gas-phase dissociative ionization e⁻ + GeMe2Cl → GeMe2 + Cl⁺ + 2 e⁻ by PBE0-D3(BJ)//ωB97X-D3(BJ) (remark: not checked against measurements; a structure keeps a stray imaginary mode) → E$_{th}$ (thermochemical, 0 K) 16.23 eV
CH$_{3}$CH$_{2}$CH adsorbed at the (011) face of PtSi with Si termination (axis convention b < a < c) by optB88-vdW//rev-vdW-DF2 (remark: the same calculation in rev-vdW-DF2 missed its lab check) → formation energy w.r.t. CH$_{4}$(g) + H$_{2}$(g) 2.00 eV
Al(CH$_{3}$)$_{2}$* + CuI* → Al(CH$_{3}$)$_{2}$I* + Cu* on θ-CuAl$_{2}$(001) (Al termination) by RPBE//rev-vdW-DF2 (remark: this method puts whole depositions too far uphill; the surface itself rearranges) → reaction energy at infinite separation of the adsorbed species 0.06 eV
clean (001) surface of monoclinic WO$_{3}$, ordered monolayer of the phosphonic acid C2H7O3P (R-PO(OH)2 → RPO3H* + H*, R = ethyl, H* on a surface anion), grafting density 1.84 molecules/nm², 1 per simulation cell by optB88-vdW on rev-vdW-DF2 geometries (remark: not checked against measurements; protons moved, so the layer isn't quite the equation's product) → energy of reaction per attached molecule starting from the unfunctionalised substrate and the gas (negative if downhill) -2.30 eV
aluminum arsenide, diffusion of interstitial P, path: the lowest for long-range travel, charge +1 by hybrid DFT (HSE06) (remark: a doubtful electronic state; not checked against measurements) → activation energy for migration 0.73 eV
SiF$_{4}$ on am-SiO$_{2}$ with a surface Si-CH$_{3}$ concentration of 4.1×10¹⁴ cm⁻², molecularly adsorbed at 0.69 per nm² by r2SCAN+rVV10 (remark: one small patch, and a learned potential made the glass) → surface deformation energy 0.02 eV, adsorbate deformation energy 0.01 eV, interaction energy of the deformed adsorbate and surface -0.45 eV, E$_{c}$^nl contribution to E$_{ads}$ -0.28 eV, change in zero-point energy upon adsorption 0.02 eV, top harmonic vibrational wavenumber of the adsorbate 1033 1/cm
amorphous In-Ga-Zn oxide (In:Ga:Zn = 3:1:2), O atom (bonded to 4 In; 3.82 Å from the defect) at interstitial H (charge -1; as a hydroxyl; nearest metals In at 2.7 Å, In at 2.8 Å, In at 2.8 Å, Ga at 2.9 Å and Zn at 3.3 Å) by DFT (r2SCAN) (remark: such values missed their lab check; a learned potential made the glass; it may ionize in a larger cell; metals trap two of the electrons, and in HSE06 such forms are almost never as stable as charge +1) → electric quadrupole coupling constant C_Q of the O-17 nucleus 1.95 MHz, asymmetry η$_{Q}$ of the quadrupole coupling tensor 0.81
hydroxylated monoclinic HfO2(-111), with 2.3 terminal OH and 2.3 bridging OH per nm², Cl atom (in Cl2Hf; bonded to Hf) of the adsorbed product of the step O-H* + O-HfCl3* → (O)2HfCl2* + HCl (earlier: HfCl4 binds at O-H and loses Cl as HCl), coverage 0.76 per nm² by HSE06 ΔSCF on r2SCAN+rVV10 geometries (remark: its lab check passed, but had no case like this; the product may have lower forms) → Cl 2p3/2 core ionization energy (relative to the vacuum level of the surface with no adsorbate, calibrated using one experimental peak) 204.30 eV
bare p(2×2)-reconstructed Si$_{0.5}$Ge$_{0.5}$(100) surface with buckled dimers, one impact of a neutral 25 eV Ar atom, incident along the normal, on a line that passes 0.80 Å from Ge at the top and 1.81 Å from Ge 1.5 Å below the top, slab at 0 K, at the moment of the greatest force on the projectile by PBEsol on r2SCAN geometries (remark: not checked against measurements; one trajectory, not a mean) → potential energy V (zero for the slab at rest with the projectile far away) 11.09 eV
intermetallic Sr$_{4}$Bi$_{3}$ in I$\bar{4}$3d, No. 220, at the r2SCAN equilibrium geometry by r2SCAN+SOC + Boltzmann transport with a constant mean free path (remark: not checked against measurements; without dispersion, so weakly bound layers or chains may lie too far apart) → orbital contribution to the transverse MR ratio (3-axis avg., B·λ = 100 T·nm) 3.9 %, orbital contribution to the transverse MR ratio (3-axis avg., B·λ = 1000 T·nm) 68 %, relative resistivity change from orbital motion in a longitudinal magnetic field, averaged over three axes at Bℓ = 100 T nm 3.0 %, relative resistivity change from orbital motion in a longitudinal magnetic field, averaged over three axes at Bℓ = 1000 T nm 24 %
gas-phase ion-pair formation e⁻ + SeMeCl → SeCl⁻ + CH3⁺ + e⁻ by B2GP-PLYP-D3(BJ)//ωB97X-D3(BJ) (remark: not checked against measurements) → E$_{th}$ (thermochemical, 0 K) 9.93 eV
reaction CH3OH(g) → 1/4 CO2(g) + 3/4 CH4(g) + 1/2 H2O(g) by rev-vdW-DF2 (remark: not checked against measurements) → ZPE-uncorrected reaction energy (electronic energies only) -0.68 eV, reaction Gibbs energy at 200 °C with all gaseous species at partial pressures of 1 bar -0.99 eV, reaction Gibbs energy at 300 °C with all gaseous species at partial pressures of 1 bar -1.04 eV, reaction Gibbs energy at 400 °C with all gaseous species at partial pressures of 1 bar -1.09 eV
gas-phase ion-pair formation e⁻ + AlH(SMe) → Al(SMe)⁺ + H⁻ + e⁻ by CCSD(T)//ωB97X-D3(BJ) (remark: not checked against measurements) → E$_{th}$ (thermochemical, 0 K) 9.36 eV
the reaction NH2* + NH* → NH3* + N* on N/Ti-terminated TiN(100) by harmonic transition-state theory on RPBE//rev-vdW-DF2 → base-10 logarithm of the per-site forward rate constant in s⁻¹ at 200 °C and unit coverages -1.9, base-10 logarithm of the per-site forward rate constant in s⁻¹ at 300 °C and unit coverages 0.4, base-10 logarithm of the per-site forward rate constant in s⁻¹ at 400 °C and unit coverages 2.0
pristine molybdenum (110) substrate, C atom (in C2H5Zn; bonded to 3 H and C) of the adsorbed product of the step ZnEt2 → ZnEt* + Et*, adsorbed at a surface density of 0.89 × 10¹⁴ per cm² by RPBE ΔSCF on r2SCAN+rVV10 geometries (remark: not checked against measurements; the product may have lower forms; a charge-transfer final state, so the main line may lie higher) → C 1s core-level shift vs. C bonded to 3 H and C in gaseous DEZ (adsorbate-free surface work function added) -1.49 eV
layered hexagonal Al$_{0.67}$Sc$_{0.33}$N (layers constrained to be planar) co-doped with 2.08% Ti on the cation sublattice and 2.08% C on the anion sublattice, σ = 0, single SQS configuration, Al$_{31}$Sc$_{16}$TiCN$_{47}$ by DFT (r2SCAN) (remark: not checked against measurements) → energy difference from the wurtzite phase, E − E$_{wurtzite}$ 81.2 meV per formula unit